compound	space group	functional	Tl 6s orbital occupancy per atom	mean energy of the filled thallium 6s states measured from the valence band edge [eV]	Tl 6p orbital occupancy per atom	Pd 4d orbital occupancy per atom	mean energy of the filled palladium 4d states measured from the valence band edge [eV]	P 3p orbital occupancy per atom
Tl4PdP2S8	P-1	r2SCAN+rVV10	1.9	-3.99	0.9	8.9	-2.57	2.8